Ni₅Al₆ [Immm, #71] by PET-OMat-S (machine-learned potential) → wavenumber of the lowest-lying optical phonon at the Brillouin zone centre (negative if imaginary) 135.3 cm^-1
ScInGaAlSe6 [R3] by DFT (r2SCAN) → Debye temperature derived from elastic moduli 214.4 K
CaSc2Ni [P4/mmm] by BEEF-vdW → mean atomic volume 23.7 Å3/atom
MgZrRuRh [P4̄3m, #215] by DFT (PBEsol) → heat of formation -0.52 eV/atom